Q: What does PET-OMat-S (machine-learned potential) give for MnFeCoNi (Pmmm)?
A: The elastic Debye temperature θ$_D$ is 451.1 K.

Task: estimate the r2SCAN result for Sc$_4$GeSe$_3$ (Cmmm).
Answer: elastic Debye temperature θ$_D$ 400.0 K

Q: What does r2SCAN give for TaAl$_6$ (C2/m)?
A: The elastic Debye temperature θ$_D$ is 407.5 K.

Q: What does PBEsol give for La$_4$RhLi$_3$ (Pmm2) (on the lattice of La4RhCu3)?
A: The elastic Debye temperature θ$_D$ is 115.5 K.

Q: What does r2SCAN give for K$_5$AgO$_2$Po (P4/mmm)?
A: The elastic Debye temperature θ$_D$ is 193.5 K.

Task: estimate the PBEsol result for Cd$_3$SnSe$_3$Te (Amm2).
Answer: elastic Debye temperature θ$_D$ 228.8 K

Q: What does MEAM (force field) give for TiNi$_3$ (P2$_1$/m)?
A: The elastic Debye temperature θ$_D$ is 442.7 K.

Task: estimate the r2SCAN result for ScHfZr$_2$N$_4$ (P2/m).
Answer: elastic Debye temperature θ$_D$ 666.5 K

Q: What does r2SCAN give for TaAu (P4/mmm)?
A: The elastic Debye temperature θ$_D$ is 272.8 K.

Task: estimate the PBEsol result for MnFe$_2$Al (F$\bar{4}$3m) (remark: not the ground state).
Answer: elastic Debye temperature θ$_D$ 380.7 K

Q: What does r2SCAN give for Ti$_3$C (Pnma)?
A: The elastic Debye temperature θ$_D$ is 640.7 K.

Task: estimate the r2SCAN result for B4PAsSb2 (Amm2) (at 1 GPa).
Answer: elastic Debye temperature θ$_D$ 610.8 K